{"compound": "HfFe4Pd", "space_group": "F-43m", "system": "neutral Hf vacancy, 24-atom cell, from the pure elements", "method": "r²SCAN", "defect formation energy [eV]": 4.1}
{"compound": "Ni3In4", "space_group": "C2/m, No. 12", "method": "r²SCAN", "unit-cell edge length a [angstrom]": 12.29, "unit cell dimension b [angstrom]": 4.147, "c [angstrom]": 5.181, "volumetric mass density [g cm⁻³]": 8.429, "mean NN distance [angstrom]": 2.593, "angle between the a and c axes of the conventional cell [deg]": 108.5}
{"compound": "Si4Ge3Sn", "space_group": "Pmm2", "system": "neutral Ge-on-Sn antisite, 32-atom cell, from the pure elements", "method": "PBEsol", "defect formation energy [eV]": -0.3}
{"compound": "La2SnO5", "space_group": "Pbam, No. 55", "method": "r²SCAN", "Hill-averaged shear modulus GH [GPa]": 69.29, "modulus of elasticity (Hill average) [GPa]": 181.6, "VRH Poisson's ratio": 0.311, "vL (polycrystal) [km s⁻¹]": 5.894, "polycrystalline transverse sound velocity [km s⁻¹]": 3.089, "Debye temperature ΘD from the average sound velocity [K]": 430.7}